r²SCAN predicts that an O vacancy near the interface of orthorhombic HfO2(100) on amorphous SiO2 (0.3 Å into the orthorhombic HfO2 from interface 1) (remark: one site in one model; shallow levels aren't counted) has a stable charge state with the Fermi level at the VBM of orthorhombic HfO2 of 2 e and a stable charge state with the Fermi level at the CBM of orthorhombic HfO2 of -2 e.